First-principles data

6H-CSi (space group P63mc, #186), under biaxial strain of +1% in the (0001) plane / Tersoff (force field) / E_strain 3.752 meV/atom / avg. in-plane stress (+ = tension) 5.846 GPa
GeN8Si4Sn (space group Pm, #6), -1.2% [100] uniaxial strain / PET-OMAD-S (machine-learned potential) / E_strain 0.935 meV/atom / stress along the uniaxial loading direction (positive for tension) -2.101 GPa
InS, two-dimensional crystal, biaxial in-plane strain ε = +0.8% / PBE+D3 / E_strain 1.051 meV/atom / average in-plane stress (tensile positive) 0.566 N/m
GeN8Sn5 (space group Pm, #6), under biaxial strain of +2% in the (001) plane / MACE-MPA-0 (machine-learned potential) / E_strain 7.111 meV/atom / avg. in-plane stress (+ = tension) 3.492 GPa
CuAu-ordered AsGa2Sb (space group P-4m2, #115), under biaxial strain of +2.25% in the (100) plane / r²SCAN / E_strain 10.54 meV/atom / avg. in-plane stress (+ = tension) 2.780 GPa
AsNbPTa (space group Imm2, #44), +4.5% shear, axes [001] and [010] / GGA-PBEsol / E_strain 11.91 meV/atom / shearing stress (τ) 5.224 GPa
CuAu-ordered AlGaN2 (space group P-4m2, #115), under biaxial strain of -1% in the (001) plane / vdW-DF / E_strain 1.868 meV/atom / avg. in-plane stress (+ = tension) -2.638 GPa
Mo3Se8W (space group P-6m2, #187), +0.5% [1-100] uniaxial strain / rev-vdW-DF2 / E_strain 0.274 meV/atom / stress along the uniaxial loading direction (positive for tension) 0.804 GPa